Ga6SnTe10 (gallium tin telluride) [C2]; r2SCAN+rVV10; energy above the hull (EAH): 0.0 meV atom⁻¹; atomization energy per atom: 3.12 eV per atom; density: 5.58 g/cm^3; heat of formation with spin-orbit effects included: -0.367 eV per atom [experimental value: Ga6SnTe10 (rhombohedral, R32): density 5.684 g/cm³ (X-ray diffraction)]
famatinite-type Cu3AsSe4; r2SCAN; average partial charge on copper by Bader partitioning: 0.44 e; average partial charge on arsenic by Bader partitioning: 0.56 e; average partial charge on selenium by Bader partitioning: -0.47 e
FrPrSe4 (francium praseodymium selenide) [P4/nbm]; r2SCAN+rVV10; m* of holes parallel to the (001) plane: 0.32 mₑ
K3Bi3TiS8 (potassium bismuth titanium sulfide) [R-3m]; r2SCAN+rVV10; potassium electric field gradient (V_zz): -2.02 ×10²¹ V/m²; electric field gradient asymmetry η at the potassium nucleus: 0.12; abs(C_Q) for K: 2.95 MHz; highest-frequency K NQR line: 1.48 MHz; bismuth electric field gradient (V_zz): -3.65 ×10²¹ V/m²; electric field gradient asymmetry η at the bismuth nucleus: 0.88